1. Ga2GeO5 (space group C2/c): HSE computed minimum direct band gap 4.01 eV
2. Ti2HfSe2S4 (space group Cm): HSE computed minimum direct band gap 0.83 eV
3. ZnTe2O5 (space group Pbcn): HSE computed minimum direct band gap 3.34 eV
4. WRb2O4 (space group C2/m): HSE computed minimum direct band gap 6.32 eV, computed E_g (with SOC) 6.18 eV
5. CdBi2S3Cl2 (space group C2/m): HSE computed minimum direct band gap 2.20 eV
6. brucite Mg(OH)2 (space group P-3m1): HSE computed minimum direct band gap 6.22 eV
7. alpha-LaS2 (space group P2_1/c): HSE computed minimum direct band gap 1.77 eV
8. GaLiH4 (space group I4_1/a): HSE computed minimum direct band gap 4.87 eV